DFT results

Q: What does r2SCAN+SOC give for substitutional Sb on the Si site in cubic Ta4SiSe8 (F-43m, No. 216) (1 of 4 replaced)?
A: The DOS within ~0.4 eV of EF is 0.463 states/eV per atom.

Task: estimate the HSE06 result for substitutional S on the Se site (site 2 of 2) in tetragonal BiCu2LaO2Se2 (P4mm, No. 99) (1 of 8 replaced).
Answer: theoretical maximum bandgap in the neighbourhood of the Fermi energy 1.089 eV and theoretical energy separation between the highest filled and lowest empty states 1.089 eV

Task: estimate the r2SCAN result for EuCl2 (Pnma).
Answer: theoretical Eg 1.36 eV

Q: What does rSCAN give for tetragonal MoSrO4 (I41/amd, No. 141)?
A: The theoretical Eg is 4.43 eV.

Task: estimate the PBEsol result for a neutral vacancy on the Ta sublattice (next to 4 Ir, 4 Rh and 4 Ta) in tetragonal Rh2IrTa3 (P4/mmm, No. 123) (simulation box of 24 atoms).
Answer: DOS within ~0.4 eV of EF 0.740 states/eV per atom

Task: estimate the PBEsol result for substitutional Zn on the Co site (6-fold site) in inverse spinel Co2NiO4 (Imma, No. 74) (1 of 8 replaced) (remark: doubtful).
Answer: substitutional energy -0.23 eV

Task: estimate the SevenNet-l3i5 (machine-learned potential) result for Ti3Se (I-4).
Answer: isotropic shear modulus μ (Hill approximation) 39.54 GPa, VRH Young's modulus 105.8 GPa, elastic tensor component C11 162.0 GPa, elastic tensor component C12 99.21 GPa, elastic tensor component C13 72.13 GPa and elastic tensor component C33 171.5 GPa

Task: estimate the r2SCAN+SOC result for the neutral Zr self-interstitial in tetragonal WZrO4 (I41/amd, No. 141) (simulation box of 24 atoms) (remark: doubtful: a label or description may not fit the structure that was computed).
Answer: DOS within ~0.4 eV of EF 0.419 states/eV per atom

Q: What does rMS-RPBEl give for the (10-10) surface of Zr3RuRh2 (P-3m1) (8.0 Å film)?
A: The work function is 3.44 eV.

Q: What does r2SCAN+D3(BJ) give for neutral Hf on the Zr site in trigonal ZrHfSe2Te2 (P-3m1, No. 164) (simulation box of 48 atoms)?
A: The DOS within ~0.4 eV of EF is 0.150 states/eV per atom.

Task: estimate the r2SCAN result for Zn substituting for Ni (6-fold site) in Ti4Ni7Ge6 (Im-3m) (1 in 14).
Answer: substitutional energy 1.71 eV

Q: What does DD-r2SCANH give for rhombohedral TlKO2 (R-3m, No. 166)?
A: The theoretical maximum bandgap in the neighbourhood of the Fermi energy is 2.851 eV and the theoretical energy separation between the highest filled and lowest empty states is 2.851 eV.